Computed values

At the r2SCAN level, B2 TiRh [No. 221] (remark: not checked against measurements; the lattice has imaginary phonons at 295 K in one or more functionals) shows a Ti s contribution to the projected density of states at the Fermi level of 2 %, a PDOS_Ti-p(EF)/ΣPDOS(EF) of 1 %, a PDOS_Ti-d(EF)/ΣPDOS(EF) of 56 %, a Rh s contribution to the projected density of states at the Fermi level of 3 %, a PDOS_Rh-p(EF)/ΣPDOS(EF) of 2 % and a PDOS_Rh-d(EF)/ΣPDOS(EF) of 36 %.
According to r2SCAN on HSE06 geometries, an As dopant on a Hf site (AsHf) in monoclinic HfO₂ [No. 14] (charge -2, spin 1/2, about C1 symmetry, nucleus: O with 3 Hf at 2.04 to 2.14 Å, 2.86 Å from the atom with the most spin) (remark: this charge is never the stable one) has an eQV_zz/h at the ¹⁷O nucleus of 0.89 MHz and a net spin within the atom's Voronoi cell of 0.015 electrons.
According to r2SCAN+rVV10, SrHfO₃ crystallized in a perovskite lattice (epitaxial (001) film, -1% in-plane biaxial strain, P21/m symmetry) (remark: not checked against measurements) has an oxygen character of the valence-band-edge states of 0.93, a hafnium character of the valence-band-edge states of 0.05, a Hf weight at the conduction band minimum (CBM) of 0.83, a Sr weight at the conduction band minimum (CBM) of 0.11 and an O weight at the conduction band minimum (CBM) of 0.06.
According to optB88-vdW//rev-vdW-DF2, the reaction Co(Me-amd)* → Co* + Me-amd* on Co/Si-terminated CoSi(100) (Me-amd: N,N'-dimethylacetamidinate) (remark: this method puts whole depositions too far uphill) has a ΔrE for separately adsorbed species of 0.32 eV.
According to PBEsol, coherently strained Co on Al(111) (remark: the same calculation in r2SCAN+rVV10 missed its lab check on wetting) has an energy per atom to add ML 1, referenced to strain-free bulk metal (negative if wetting) of 0.71 eV, an energy change per atom on transferring metal from its unstrained bulk to monolayer 2 of 0.34 eV, an energy change per atom on transferring metal from its unstrained bulk to monolayer 3 of 0.44 eV, a change in surface energy on adding the first monolayer, relative to the bulk metal of 1.63 J m-2, an Eb(1 ML) = (E_slab + N E_atom − EML/slab)/N of 5.11 eV and an energy per film atom to move the first monolayer from on top of the substrate to just below its top layer of -1.17 eV.
At the r2SCAN+rVV10 level, interfacial C in the Ir(111)/two-layer graphene coincidence supercell (0.83 nm² per solute atom, 13:16 coincidence of surface unit cells, 13.9° in-plane rotation, strain in graphene of -0.5% and -0.5%) (remark: not checked against measurements; an idealized interface, with no sites tried inside the graphene) shows a solute trapping energy at the most stable trap site relative to an interstitial site in bulk Ir, negative if trapped of -2.26 eV.
According to HSE06-D3(BJ)//r2SCAN+rVV10, a neutral S atom on P's site in H-covered InP(001)-2×2 (one H on each dimer, 1.39 nm² cell) (remark: r2SCAN+rVV10 missed its lab check; includes a rearrangement of the surface) has a segregation energy from the ninth atomic layer to the top atomic layer (a covered site) (negative if favourable) of -0.34 eV and a segregation energy from the ninth atomic layer to the top atomic layer (a threefold site next to one anion) (negative if favourable) of -0.54 eV.
At the ωB97M-V//PBE0-D3(BJ) level, the gas-phase reaction Ir(acac)3 → Ir(acac)2 + acac (acac: acetylacetonato) (remark: not checked against measurements) shows a ΔH_diss(298 K) of the bond of 311.5 kJ mol⁻¹, a reaction Gibbs energy, ΔrG, at T = 298 K and p = 1 bar of 242 kJ mol⁻¹, a reaction Gibbs energy, ΔrG, at T = 500 K and p = 1 bar of 192 kJ mol⁻¹ and a reaction Gibbs energy, ΔrG, at T = 700 K and p = 1 bar of 142 kJ mol⁻¹.
According to ωB97M-V/SMD//B3LYP-D4, OH⁻-mediated Ge–Ge scission of GeH(SiH₃)₂-GeH₃ (a cluster representing SiGe) in aqueous medium (extra explicit H2O: 3, etchant: 1 mol/L, pathway: direct, no adduct) (remark: this method missed its lab check) has a complexation free energy at 25 °C (reactant complex minus separated reactants) of 33.8 kJ mol⁻¹, a ΔG‡ relative to separated reactants at 25 °C (TS1: Ge–O forming, Ge–Ge breaking, H transfer) of 91.3 kJ mol⁻¹, a relative free energy of the post-cleavage intermediate carrying a new group on its center (25 °C, sum of isolated reactants set to zero) of 86.1 kJ mol⁻¹, a Gibbs free energy of the second transition state (H transfer) relative to the separated reactants at 25 °C of 117.6 kJ mol⁻¹ and a product-complex free energy at 25 °C, referenced to the free reactants of 48.8 kJ mol⁻¹.
According to B2GP-PLYP-D3(BJ)//ωB97X-D3(BJ), the gas-phase dissociative ionization e⁻ + RuO(OH) → RuO + OH⁺ + 2 e⁻ (remark: not checked against measurements; a ground state's spin is unsure) has a 0 K thermochemical limit for the reaction of 16.77 eV.
According to scalar-relativistic r2SCAN, the isolated neutral O–Si diatomic system (lowest state identified, spin-unrestricted SCF) has a ⟨S²⟩ value at R = 0.8 Å of 0.00, a ⟨S²⟩ value at R = 0.9 Å of 0.00, a ⟨S²⟩ value at R = 1 Å of 0.00, a ⟨S²⟩ value at R = 1.1 Å of 0.00, a ⟨S²⟩ value at R = 1.2 Å of 0.00 and a ⟨S²⟩ value at R = 1.3 Å of 0.00.
According to RPBE ΔSCF on r2SCAN+rVV10 geometries, a Cl atom (bonded to Si and Co of the surface; one of 2 alike) of reacted SOCl2 (split into OS (on Co and Si) and 2 × Cl (on Co and Si)) on clean Si-Co-Si trilayer-terminated CoSi₂(111) (coverage 0.91 × 10¹⁴ cm⁻²) (remark: its lab check passed, but had no case like this; other products may be lower) has a Cl 2p3/2 core-electron binding energy (CEBE) from EF on a scale anchored to one measured line of 198.78 eV.
At the ωB97X-D3(BJ) level, gaseous POF (name: fluorooxophosphorus) shows a Hirshfeld charge of the phosphorus atom of 0.45 e, a Hirshfeld charge of the oxygen atom of -0.32 e and a Hirshfeld charge of the fluorine atom of -0.13 e.
According to PBEsol, Mg-Hf co-doped wurtzite AlN with 16.7% Mg and 16.7% Hf on the cation sites ((0001) thin film under -1% biaxial strain, one quasirandom Al₃₂Mg₈Hf₈N₄₈ supercell, monodomain state) (remark: not checked against measurements) has a piezoelectric coefficient e33 of 2.11 C/m², a piezoelectric coefficient e31 of -0.72 C/m², a piezoelectric coefficient e15 of -0.38 C/m² and an effective e31 of a clamped film of -1.80 C/m².
At the r2SCAN+rVV10 level, SF₄ adsorbate on a bare α-Al₂O₃(0001) slab (molecularly adsorbed at 0.73 per nm²) (remark: partly dissociated, with a bond stretched by over 18%; at best metastable, as a reacted form is lower in r2SCAN+rVV10) shows a net Bader charge of the adsorbate of -0.33 e and a vacuum level shift ΔE_vac due to adsorption of 0.01 eV.
At the HSE06 on r2SCAN geometries level, a Ga atom (bonded to 5 O; 3.36 Å from the defect) at interstitial H (charge -1; as H on metal; nearest metals Ga at 1.5 Å, Ga at 2.7 Å, Ga at 2.9 Å, Ga at 3.1 Å and Ga at 3.4 Å) in Ga₂O₃ (amorphous) (remark: such values missed their lab check; a learned potential made the glass; usually not the lowest form at this charge) shows a NQCC C_Q for Ga-71 of -11.1 MHz.
According to r2SCAN+SOC + a Boltzmann size-effect model, ThCr2Si2-type YIr₂Si₂ (Fuchs–Sondheimer p = 0, no grain-boundary scattering, averaged over orientations) (remark: not checked against measurements; its bulk resistivity comes from a calculation that missed its lab check) has a 295 K resistivity of a square nanowire, 5 nm × 5 nm cross-section of 60.2 μΩ·cm, a 295 K resistivity of a square nanowire, 10 nm × 10 nm cross-section of 40.7 μΩ·cm, a 295 K resistivity of a square nanowire, 20 nm × 20 nm cross-section of 30.7 μΩ·cm and a 295 K resistivity of a square nanowire, 50 nm × 50 nm cross-section of 24.8 μΩ·cm.
According to PBEsol on r2SCAN+rVV10 geometries, a shorted capacitor of polar (Pca21) Hf0.5Zr0.5O2 (001) between VN(110) electrodes (8 cation planes thick, ordered alloy, rock-salt VN strained to fit the film, single domain, polarization counted from cubic fluorite) (remark: the same calculation in r2SCAN+rVV10 missed its lab check; the electrode is strained by up to 6.4%; an electrode reconstructed; an interface reacted; includes any change in the interface's bonding) has a change in electron barrier height on polarisation reversal (pointing away from the electrode minus towards it) of 0.28 eV.
At the r2SCAN+rVV10 on rev-vdW-DF2 geometries level, an ordered monolayer of the silanetriol C12H25F3O3Si (O-H* + R-Si(OH)3 → O-Si(OH)2R* + H2O, R = 12,12,12-trifluorododecyl) on α-cristobalite SiO₂(101) (4.9 single silanols/nm²) (surface density 2.45 molecules per nm², 1 in each cell) (remark: this kind of calculation missed its lab check; such changes were mostly too negative; the silanes aren't cross-linked) shows a WF shift vs. uncoated substrate (flat-band vacuum-level step) of 0.39 eV.
According to a collision-limit estimate on ωB97M(2)//PBE0-D3(BJ), the gas-phase reaction Zn(iPr)2 → Zn(iPr) + iPr (remark: not checked against measurements) has a log10(k∞,max/s⁻¹) at 200 °C of -8.7, a log10(k∞,max/s⁻¹) at 300 °C of -3.7 and a log10(k∞,max/s⁻¹) at 400 °C of -0.2.
According to transition-state theory on r2SCAN+rVV10, the reaction GeH4(g) → GeH3* + H* (dissociative adsorption) at the two atoms of one dimer (bare Ge and bare Ge) on clean Si(001)-2×1, with its top layer of Ge (2.36 nm² cell) (remark: this method missed its lab check on barriers) has a log10(rate/s⁻¹) per free site from the gas at 1 Torr, 400 °C of 1.0, a log10(rate/s⁻¹) per free site from the gas at 1 Torr, 600 °C of 1.5, a log10(rate/s⁻¹) per free site from the gas at 1 Torr, 800 °C of 1.9, a log10(rate/s⁻¹) per free site from the gas at 1 Torr, 1000 °C of 2.2, a log10 of the surface reaction rate constant in s⁻¹, starting from the adsorbed state, at 400 °C of 7.6 and a log10 of the surface reaction rate constant in s⁻¹, starting from the adsorbed state, at 600 °C of 8.6.
At the rev-vdW-DF2//r2SCAN+rVV10 level, HfCl4 adsorbed on bare Ge(100), with buckled dimers (p(2×2)) (coverage 0.78 per nm², intact) (remark: the same calculation in r2SCAN+rVV10 missed its lab check) shows an E_ads (negative for stable adsorption) of -0.91 eV.
According to ωB97M-V/SMD//B3LYP-D4 with 12 explicit outer waters, [SnCl₄]2- (solvent: water) (four-coordinate seesaw, total spin 0) (remark: a species may have a lower form) has a net IAO charge on the outer-sphere waters of -0.47 e.
At the r2SCAN level, polar orthorhombic (Pca21) Hf₀.₅Zr₀.₅O₂ with Ge on 6.25% of the cation sites and Ti on 6.25% of the cation sites (no applied stress, random alloy modelled by one Hf₁₄Zr₁₄Ge₂Ti₂O₆₄ SQS, single-domain, axis convention: 1 the longest axis, 3 parallel to P on the fluorite-referenced branch) (remark: not checked against measurements) shows an elastic modulus C44 of 76 GPa, an elastic modulus C55 of 28 GPa and an elastic modulus C66 of 93 GPa.
At the LAK on r2SCAN geometries level, an O atom (bonded to 2 In and 1 Ga; 2.79 Å from the defect) at an O vacancy (charge 0; the missing O was bonded to 1 In and 2 Ga; nearest metals Ga at 1.4 Å, Ga at 1.5 Å, In at 2.3 Å, In at 3.3 Å and In at 3.7 Å) in amorphous InGaZnO4 (cooled at 270 K/ps) (remark: such values missed their lab check; a learned potential made the glass; includes a lasting rearrangement of the glass) shows a ¹⁷O NMR quadrupolar coupling parameter C_Q of 3.16 MHz.
At the r2SCAN-D4/SMD//B3LYP-D4 level, the aqueous cleavage of the Si-O bond of Si(OH)F2-OSiH3 (a cluster model of SiO2) by F⁻ with NH4⁺ (3 further explicit waters, etchant at 1 mol/L, its parts already together, associative path) (remark: this method missed its lab check; the change with temperature is unreliable) shows a log10 of the per-bond transition state theory rate in s⁻¹ at 80 °C with 1 M preformed etchant complex of 5.8.
According to r2SCAN, interstitial N in wurtzite GaN [P63mc] (charge 0, Cs symmetry, local vibrational mode: the 4th highest of 4, in a phonon gap) has a KE(defect N)/KE(mode) of 0.32, a kinetic energy fraction of the mode localized on a Ga atom near the defect of 0.13, a kinetic energy distribution (KED) fraction for one gallium atom 1.90 Å from the defect's nitrogen of 0.07, a kinetic energy distribution (KED) fraction for one gallium atom 1.89 Å from the defect's nitrogen of 0.05, a squared amplitude of the normalized mass-weighted eigenvector on one N atom at a distance of 1.35 Å from the defect N of 0.04 and a tilt of the defect N atom's oscillation direction away from the c-axis of 24 °.
According to r2SCAN+rVV10, the reaction P-O + H2 → P-H + H-O of one molecule with one P-O bond in borophosphosilicate glass with three B and two P to 14 Si (modelled as Si28B6P4O75) (at one 1.56 Å bond picked for a low transition state, with the attacked P bonded to 4 O, and the leaving O to 1 P and 1 Si at an angle of 152° to the bond) (remark: this method missed its lab check on reaction energies; the glass is a bond-switching model; other bonds change too) has a reaction Gibbs energy at 25 °C and 1 bar partial pressure of each gas of 1.08 eV, a reaction Gibbs energy at 400 °C and 1 bar partial pressure of each gas of 1.55 eV and a reaction Gibbs energy at 900 °C and 1 bar partial pressure of each gas of 2.19 eV.
At the r2SCAN+rVV10//rev-vdW-DF2 level, C2H2 adsorbed on Si-terminated PtSi(011) (axes b < a < c) (remark: the same calculation in rev-vdW-DF2 missed its lab check on binding energies) shows a G_ads (harmonic), 10 Pa, 200 °C of -1.33 eV, a G_ads (harmonic), 10 Pa, 300 °C of -1.08 eV and a G_ads (harmonic), 10 Pa, 400 °C of -0.83 eV.
According to rev-vdW-DF2, CH₃CHCH₂* on mixed Ru/Si-terminated RuSi(110) (CsCl structure) (remark: this method missed its lab check on binding energies) has a G_ads (harmonic), 10 Pa, 200 °C of 0.38 eV, a G_ads (harmonic), 10 Pa, 300 °C of 0.65 eV and a G_ads (harmonic), 10 Pa, 400 °C of 0.90 eV.
At the r2SCAN level, an O atom (bonded to 3 In; to 4 In without the defect; 1.98 Å from the defect) at an O vacancy holding two H (charge +2; as one H on metal and a hydroxyl; the missing O was bonded to 3 In and 1 Zn; nearest metals In at 2.0 Å, Zn at 2.1 Å, In at 2.3 Å, In at 2.7 Å and Ga at 3.1 Å) in amorphous 4:2:3 indium-gallium-zinc oxide (remark: not checked against measurements; a learned potential made the glass; without the cell's charged background, about 0.2 eV higher per unit of positive charge; with the core hole its sign may differ) shows an O 1s BE shift (initial state only) vs. mean O BE of the defect-free film of 0.37 eV and an initial-state contribution to the O 1s binding energy shift, referenced to the same atom with no defect present of 0.25 eV.
According to spin-polarized r2SCAN+rVV10 on geometries relaxed without spin, a shorted SrRuO₃(001)/PbTiO₃(001)/SrRuO₃(001) MFM stack (tetragonal P4mm ferroelectric, RuO₂ electrode termination) (thickness 17 cation planes, terminated by PbO, SrRuO₃ in the cubic perovskite structure strained to match the ferroelectric, abrupt junctions, single-domain state) (remark: the same calculation in HSE06 missed its lab check; a band edge is near the Fermi level in r2SCAN+rVV10, so carriers may spill into the film) has an electron barrier Φe at the interface with negative bound polarization charge of 1.27 eV, an n-type SBH (polarization into the interface) of 0.01 eV, a hole SBH at the interface on the tail side of the polarization vector of 0.72 eV and an EF − EV at the interface that the polarisation points towards of 1.98 eV.